Calculated properties

Within PBEsol, intermetallic Ti2WCu (Fm-3m, no. 225) is found to have an electronic density of states near the Fermi level (within about 0.2 eV) of 0.770 states/eV per atom, an average Fermi velocity of 3.592 10⁵ m/s, a Hill-averaged shear modulus GH of 69.54 GPa, a polycrystalline Young's modulus (Hill) of 184.4 GPa, an elastic stiffness c11 of 244.0 GPa and an elastic stiffness c12 of 142.8 GPa.

intermetallic Sc2RuPd (P4/mmm, no. 123) was studied in r2SCAN (remark: doubtful), where its electronic density of states near the Fermi level (within about 0.2 eV) equals 0.275 states/eV per atom.

TiGeSi (C2/c, no. 15) was studied in mBEEF, where its electronic density of states near the Fermi level (within about 0.2 eV) equals 0.354 states/eV per atom.

Within MS-B86bl, magnesium platinum palladium antimonide (MgPt4PdSb) (P4/mmm, no. 123) is found to have an electronic density of states near the Fermi level (within about 0.2 eV) of 0.381 states/eV per atom.

Within rVV10, Si2Se3 (R-3m) is found to have an electronic density of states near the Fermi level (within about 0.2 eV) of 0.376 states/eV per atom, a Hill-averaged shear modulus GH of 15.91 GPa, a polycrystalline Young's modulus (Hill) of 42.23 GPa, an elastic stiffness c11 of 94.86 GPa, an elastic stiffness c12 of 33.20 GPa and an elastic stiffness c13 of 24.17 GPa.

Within LDA, W2CoCu (Pmm2) (on the lattice of W2CoPt) is found to have an electronic density of states near the Fermi level (within about 0.2 eV) of 0.842 states/eV per atom and an average Fermi velocity of 3.236 10⁵ m/s.

Within PBEsol, ZnPb4Se2Te3 (I-4m2) (on the lattice of ZnHg4Se2Te3) is found to have an electronic density of states near the Fermi level (within about 0.2 eV) of 0.178 states/eV per atom.

Within BEEF-vdW, PtSeTe (C2/m, no. 12) is found to have an electronic density of states near the Fermi level (within about 0.2 eV) of 0.341 states/eV per atom.

intermetallic LaPt2Al2 (P4/mmm, no. 123) was studied in HISS, where its electronic density of states near the Fermi level (within about 0.2 eV) equals 0.505 states/eV per atom.

Within PBEsol+SOC, lead germanide (Pb3Ge5) (Amm2, no. 38) is found to have an electronic density of states near the Fermi level (within about 0.2 eV) of 0.155 states/eV per atom.

titanium niobium molybdenum silicide (TiNbMoSi5) (P4/mmm, no. 123) (using the TiNbMoAl5 cell parameters) was studied in HSE06, where its electronic density of states near the Fermi level (within about 0.2 eV) equals 0.836 states/eV per atom.

Within HSE06, calcium silver silicide (CaAg3Si2) (P6/mmm, no. 191) is found to have an electronic density of states near the Fermi level (within about 0.2 eV) of 0.369 states/eV per atom.

Within r2SCAN, intermetallic Nb5VSn2 (P-4m2, no. 115) is found to have an electronic density of states near the Fermi level (within about 0.2 eV) of 1.409 states/eV per atom.

Within vdW-DF3-opt2, ordered Zr0.5Ti0.5PdCuIn (P-4m2, no. 115) is found to have an electronic density of states near the Fermi level (within about 0.2 eV) of 0.478 states/eV per atom.

Within LDA, intermetallic MgTaAu2 (P4/mmm, no. 123) (using the MgTaIr2 cell parameters) is found to have an electronic density of states near the Fermi level (within about 0.2 eV) of 0.544 states/eV per atom and an average Fermi velocity of 6.678 10⁵ m/s.

intermetallic W4Rh (R-3m, no. 166) was studied in HSE06, where its electronic density of states near the Fermi level (within about 0.2 eV) equals 0.937 states/eV per atom.

Within PBEsol, RuRh (Pmma) is found to have an electronic density of states near the Fermi level (within about 0.2 eV) of 1.102 states/eV per atom, an average Fermi velocity of 4.137 10⁵ m/s, an unscreened plasma energy averaged over polarisation directions of 7.462 eV and an orientationally averaged ρλ figure of merit of 4.861 10⁻¹⁶ Ω m².

Within LDA, intermetallic Ca2InSn (P4/mmm, no. 123) is found to have an electronic density of states near the Fermi level (within about 0.2 eV) of 0.348 states/eV per atom.

Within LDA, L11 PdAg is found to have an electronic density of states near the Fermi level (within about 0.2 eV) of 0.490 states/eV per atom, an average Fermi velocity of 6.430 10⁵ m/s, an unscreened plasma energy averaged over polarisation directions of 6.288 eV, an ωp (basal plane) of 6.548 eV, an ωp ∥ c of 5.732 eV and an orientationally averaged ρλ figure of merit of 9.075 10⁻¹⁶ Ω m².

intermetallic WRu3Al2 (P4/mmm, no. 123) (+2% biaxial strain in (100), no Poisson relaxation) was studied in vdW-DF3-opt1, where its electronic density of states near the Fermi level (within about 0.2 eV) equals 0.542 states/eV per atom.

Within HSE06, intermetallic HfNiBi (F-43m, no. 216) is found to have an electronic density of states near the Fermi level (within about 0.2 eV) of 0.444 states/eV per atom and an average Fermi velocity of 6.451 10⁵ m/s.

Ru2Al3 (P-3m1) was studied in PBEsol, where its electronic density of states near the Fermi level (within about 0.2 eV) equals 0.374 states/eV per atom.

Within WC, NiAs-type ScTe is found to have an electronic density of states near the Fermi level (within about 0.2 eV) of 0.856 states/eV per atom.

Within LDA, intermetallic LaRhIn5 (P4/mmm, no. 123) is found to have an electronic density of states near the Fermi level (within about 0.2 eV) of 0.335 states/eV per atom.